Computed values

Nb4WSiB2 in I4/mcm, (102) surface by DFT-r2SCAN → surface energy 3.06 J/m2
CoGe (cobalt monogermanide) in P$\bar{6}$2m, (0001) face, no spin by DFT-r2SCAN → surface energy 1.65 J/m2
intermetallic OsPd$_{11}$Au$_{4}$Sn$_{16}$ (1 1 0) surface in C2/m by DFT-r2SCAN → surface energy 0.93 J/m2
lithium strontium bismuth telluride (LiSr$_{4}$BiTe$_{3}$) in P$\bar{3}$m1, (10$\bar{1}$6) face by r²SCAN+rVV10 → surface energy 0.54 J/m2
intermetallic Ti$_{3}$Mo$_{4}$ (01$\bar{1}$5) surface in R$\bar{3}$m by DFT-r2SCAN → surface energy 2.58 J/m2
barium tin oxide (Ba$_{9}$Sn$_{11}$O$_{30}$) in P1, (0 0 1) face by DFT-r2SCAN (remark: may be polar) → surface energy 1.12 J/m2
BaNb$_{2}$O$_{6}$ (barium metaniobate) in Pbam, (1 1 0) face by DFT-r2SCAN → surface energy 0.90 J/m2
iron cadmium boride (Fe$_{3}$Cd$_{2}$B) in P4$_{1}$32, (1 1 1) face by DFT-r2SCAN → surface energy 1.14 J/m2
platinum copper arsenide (Pt$_{6}$Cu$_{5}$As) in Immm, (0 0 1) face by DFT-r2SCAN → surface energy 1.70 J/m2
Na$_{2}$TeO$_{3}$ (sodium tellurite) in P2$_{1}$/c, (0 1 2) face by r²SCAN+rVV10 → surface energy 0.43 J/m2
La$_{15}$TcO$_{16}$Se$_{4}$S$_{8}$ (0 1 1) surface in Pmm2 by DFT-r2SCAN → surface energy 0.83 J/m2
copper beryllium oxide (CuBeO$_{2}$) in P4$_{2}$/mmc, (1 0 1) face by r²SCAN+U (remark: may be polar) → surface energy 1.46 J/m2
magnesium hafnium tin iodide (Mg$_{3}$HfSn$_{4}$I$_{18}$) in P3, (11$\bar{2}$6) face by DFT-r2SCAN → surface energy 0.10 J/m2
CuPN$_{2}$ (2 1 3) surface in I$\bar{4}$2d by r²SCAN+rVV10 (remark: may be polar) → surface energy 1.89 J/m2
lithium neodymium chloride (LiNdCl$_{4}$) in I4$_{1}$/a, (1 0 0) face by r²SCAN+rVV10 (remark: perhaps lowered by a distortion) → surface energy 0.34 J/m2
La$_{2}$BC (1 0 1) surface in P2$_{1}$/m by DFT-r2SCAN → surface energy 0.65 J/m2
rhenium manganese boride (Re$_{7}$MnB$_{16}$) in P$\bar{6}$m2, (21$\bar{3}$0) face, no spin by DFT-r2SCAN → surface energy 3.67 J/m2
Hf$_{2}$N$_{2}$Se (01$\bar{1}$1) surface in P$\bar{3}$m1 by DFT-r2SCAN → surface energy 1.02 J/m2
barium indium oxide (Ba$_{3}$In$_{2}$O$_{6}$) in I4/mmm, (1 1 0) face by DFT-r2SCAN → surface energy 0.93 J/m2
intermetallic PdAl$_{3}$ (1 1 2) surface in Cmcm by DFT-PBEsol → surface energy 1.16 J/m2
KTh$_{2}$Ga$_{2}$Ge$_{2}$N$_{2}$ (0001) surface in R$\bar{3}$m by r²SCAN+rVV10 → surface energy 0.55 J/m2
rubidium zinc beryllium selenide (Rb$_{2}$Zn$_{2}$BeSe$_{4}$) in Ibam, (0 1 0) face by DFT-r2SCAN → surface energy 0.33 J/m2
W(NH3)O3 in Pc, (110) surface by r²SCAN+rVV10 (remark: may be polar) → surface energy 1.05 J/m2
orthorhombic gadolinium scandate (0 0 1) surface by DFT-r2SCAN → surface energy 1.46 J/m2